Computed values

Calculations on MoRh2 [I4/mmm] with HSE06 (remark: without LO-TO splitting) yield a highest zone-center phonon frequency of 255 cm-1.

Calculations on Al₈Pt₃CuRu₄ [I4/mmm] with PET-OMat-S (machine-learned potential) yield a shear modulus (Hill average) of 92.67 GPa, a Young's modulus (Hill average) of 237.7 GPa, an elastic constant C11 of 306.7 GPa, an elastic constant C12 of 107.2 GPa, an elastic constant C13 of 135.1 GPa and an elastic constant C33 of 269.0 GPa.

Calculations on Ga₂Ir₃Sr [P6/mmm] (+1.12% shear strain between [1-100] and [11-20]) with GGA-PBEsol yield an energy relative to the unstrained cell of 0.570 meV/atom and a shear stress of 0.923 GPa.

With r²SCAN, we obtain for Al₆Ga₂N₄Sb₃As [Cm] (+4.5% uniaxial strain along [010]) a calculated band gap of 0.00 eV.

Calculations on Mg2La3Sn [Cmmm] with BEEF-vdW yield a density of states within about 0.2 eV of the Fermi level of 1.035 states/eV per atom.

With r²SCAN, we obtain for MnNa₂F₆ [P-31m] a calculated band gap of 3.11 eV.

Calculations on double perovskite NbAlSr₂O₆ (+1.5% biaxial strain in the (001) plane) with LAK (remark: doubtful) yield a hole mass (harmonic mean over directions) of 1.206 m_e.

Calculations on Ga3Al2N4P [R3m] with PET-OMAD-S (machine-learned potential) yield a shear modulus (Hill average) of 76.14 GPa, a Young's modulus (Hill average) of 195.9 GPa, an elastic constant C11 of 255.7 GPa, an elastic constant C12 of 101.7 GPa, an elastic constant C13 of 85.68 GPa and an elastic constant C33 of 325.4 GPa.

When VBr3 (R-3) is measured, the density is 4.41 g/cm³ (X-ray density). With r²SCAN+D3(BJ), we obtain for VBr₃ [C2/m] (spins alternating (001) planes) a density of 4.457 g/cm³ and a mean distance to the nearest neighbour of 2.534 Å.

Calculations on Zn₃Mn₂Zr [P4/mmm] (-2% biaxial strain in the (001) plane) with GGA-PBEsol yield a volume of 14.5 Å³/atom.

Calculations on AuAlGeSe4 [I-4] with GGA-PBEsol yield a volume of 24.0 Å³/atom.

With r²SCAN, we obtain for SnTi₂Pb₃O₉ [Cm] (-3% uniaxial strain along [001]) a longest distance from Sn to its first shell of neighbours of 2.130 Å and a mean transverse strain of 0.689 %.

With GGA-PBEsol, we obtain for Zn₇HgS₆Se₂ [P3m1] a volume of 20.7 Å³/atom.

With GGA-PBEsol, we obtain for Pb₂GeTe₃ [Immm] a volume of 30.8 Å³/atom.

Calculations on Ga₂Al₂Sc₃N₇ [R3m] with r²SCAN yield a hole mass (harmonic mean over directions) of 0.694 m_e.

Calculations on Mo₅WN₃ [P3m1] (+3% biaxial strain in the (0001) plane, other dimensions held) with GGA-PBEsol yield a density of states within about 0.2 eV of the Fermi level of 0.618 states/eV per atom, an energy relative to the unstrained cell of 46.60 meV/atom and a mean in-plane stress, positive in tension of 19.46 GPa.

Calculations on V2Al [I4/mcm] with AM05 yield a density of states within about 0.2 eV of the Fermi level of 1.137 states/eV per atom and a largest spin moment on one atom of 0.000 μB.

With HSE06, we obtain for Al₂Rh₃Ru₃ [Pmmm] a calculated band gap of 0.00 eV.

Calculations on Rb2KAg3Sb2 [R-3m] with MACE-MPA-0 (machine-learned potential) yield a formation energy of -0.34 eV/atom.

With r²SCAN, we obtain for Ca2BiI [R-3m] (on the lattice of Sr2BiI) a calculated band gap of 1.62 eV.

With RPA@r²SCAN, we obtain for InCuAuHf [F-43m] a formation energy of -0.28 eV/atom.

Calculations on ScO₂ [C2/m] (+2.4% biaxial strain in the (001) plane) with HSE12 yield a mean electron effective mass of 1.48 m_e.

With GGA-PBEsol, we obtain for Cs₃H₂F [I4/mmm] (remark: without LO-TO splitting) a highest zone-center phonon frequency of 608 cm-1.

With RPA@r²SCAN, we obtain for CoFeCaC₂ [I-4m2] a formation energy of 0.01 eV/atom.

With MN15-L, we obtain for Pt₂NiCo₂ [R3m] a density of states within about 0.2 eV of the Fermi level of 0.804 states/eV per atom, a spin polarisation near the Fermi level of -67.62 % and a largest spin moment on one atom of 2.427 μB.

With GGA-PBEsol, we obtain for Zn₂Be₂NaP₃ [R3m] (R3m order with 67% unlike pairs) (remark: doubtful: the gap is so narrow that the bands may be inverted) a mean electron effective mass of 0.36 m_e.

Calculations on Au2InSb2 [P63/mmc] (on the lattice of Au2InBi2) with r²SCAN (remark: doubtful) yield a density of states within about 0.2 eV of the Fermi level of 0.389 states/eV per atom.

Calculations on VRb₂I₅Br [I4mm] with LDA yield a largest spin moment on one atom of 1.279 μB.

Calculations on CoIr₂W [Ama2] with LDA (remark: doubtful: it includes the strain energy of another functional's geometry) yield a formation energy of -0.26 eV/atom.

Calculations on Cu₄Sc₃ [I4/mmm] with r²SCAN yield a lattice constant a of 3.292 Å, a lattice constant c of 21.02 Å, a density of 5.673 g/cm³ and a mean distance to the nearest neighbour of 2.670 Å.

Calculations on Cs3SO4H [P-43m] with HSE06 yield a lattice constant a of 6.013 Å, a density of 3.788 g/cm³, a mean distance to the nearest neighbour of 2.156 Å, a shortest distance from O to its first shell of neighbours of 1.476 Å and a longest distance from O to its first shell of neighbours of 1.476 Å.

With LDA, we obtain for RhNi3Cu4 [I4/mmm] (at 15 GPa) a density of states within about 0.2 eV of the Fermi level of 1.512 states/eV per atom, a spin polarisation near the Fermi level of -15.95 % and a largest spin moment on one atom of 0.181 μB.